Calculated properties

When wurtzite GaAs is calculated with r²SCAN, the formation energy is -0.45 eV atom⁻¹. Experimentally, GaAs (F-43m) has a formation enthalpy of -71 kJ/mol (298 K). When tetragonal Ru2PtNi9 in P4/mmm is calculated with r²SCAN (remark: doubtful: it includes the strain energy of another functional's geometry), the formation energy is 0.04 eV atom⁻¹. We ran optB88-vdW on monoclinic NbBiO5 in Cc (remark: doubtful: it includes the strain energy of another functional's geometry) and found that its formation energy is -1.93 eV atom⁻¹. We ran GGA-PBE on cubic NiCu2 in Fm-3m and found that its formation energy is 0.44 eV atom⁻¹. We ran GGA-PBEsol on MoN in P63/mmc and found that its formation energy is -0.64 eV atom⁻¹. In experiments on MoN (phase not stated), the formation enthalpy is -17 kcal/mol, or -0.369 eV/atom. We ran r2SCAN+D4 on tetragonal GaBP2 in P-4m2 and found that its formation energy is -0.28 eV atom⁻¹. We ran r²SCAN on ZrSn2PtTe8 in C2/m and found that its formation energy is -0.38 eV atom⁻¹. We ran GGA-PBE on Ta6CN2 in P-31m (P-31m order with 33% unlike pairs) and found that its formation energy is -0.84 eV atom⁻¹. When thortveitite-type Y2Si2O7 is calculated with GGA-PBE, the formation energy is -3.26 eV atom⁻¹. We ran r²SCAN on orthorhombic Na2ZnGe in Cmcm (remark: doubtful: it includes the strain energy of another functional's geometry) and found that its formation energy is -0.19 eV atom⁻¹. When Sr2ScBiO6 in P4/mmm is calculated with GGA-PBE, the formation energy is -2.34 eV atom⁻¹. We ran SCAN on trigonal ordered MgSe0.25Te0.75 in P3m1 and found that its formation energy is -1.09 eV atom⁻¹. When AuBiSn2 in P-3m1 is calculated with r²SCAN (remark: doubtful: it includes the strain energy of another functional's geometry), the formation energy is 0.01 eV atom⁻¹. When GeSe in F-43m is calculated with r²SCAN (remark: doubtful: it includes the strain energy of another functional's geometry), the formation energy is 0.14 eV atom⁻¹. When GeSe (Pnma) is measured, the formation enthalpy is -50.3 kJ/mol (298.15 K). We ran MACE-MPA-0 (machine-learned potential) on orthorhombic Zn3Pt3Si2 in Pmmm and found that its formation energy is -0.31 eV atom⁻¹. We ran GGA-PBEsol on tetragonal Ba2ScNbO6 in P4/mmm and found that its formation energy is -3.18 eV atom⁻¹.